Calculated properties

compound & system & method & remark & result \\
\hline
a-In-Ga-O (cation ratio In:Ga = 3:1) & O atom (bonded to 3 In and 1 Ga; 3.79 Å from the defect) at interstitial H (charge -1; as a hydroxyl; nearest metals Ga at 2.3 Å, Ga at 2.4 Å, In at 2.8 Å, In at 3.0 Å and In at 3.1 Å) & DFT (r2SCAN) & not checked against measurements; a learned potential made the glass; it may ionize in a larger cell; metals trap two of the electrons, and in HSE06 such forms are almost never as stable as charge +1; without the cell's charged background, about 0.2 eV higher per unit of positive charge; with the core hole its sign may differ & initial-state ΔBE(O 1s) vs. the O mean in the defect-free film 0.12 eV; initial-state ΔBE(O 1s) vs. the same atom without the defect -0.02 eV \\
hydroxylated α-cristobalite SiO2(101) with 4.9 single silanols per nm² & reaction O-MoCl4* + iPrOH → O-MoCl3(OiPr)* + HCl (co-reactant's ligand exchange; following O-H* + MoCl5 → O-MoCl4* + HCl; the grafted Mo is bonded to one O of the surface), lateral cell area of 1.63 nm² & HSE06-D3(BJ)//r²SCAN+rVV10 with a CCSD(T) cluster correction & r2SCAN+rVV10 missed its lab check on barriers; the path ends above the lowest product, and the step's own rise may be far lower & overall energy barrier including desorption (largest rise from any state to a later one) 1.15 eV \\
m-HfO2 & aluminum-tantalum pair (Al_Hf–Ta_Hf), charge -1, spin 1/2, about C1 symmetry, nucleus: Hf with 7 O at 2.05 to 2.29 Å, 3.24 Å from the atom with the most spin & r²SCAN on HSE06 geometries & - & net spin within the atom's Voronoi cell 0.046 electrons \\
gas-phase dissociation Ti(MeCp)H3 → Ti(MeCp)H2 + H & - & PBE0-D3(BJ)//ωB97X-D3(BJ) & not checked against measurements & bond strength (BDE, 0 K) 2.28 eV \\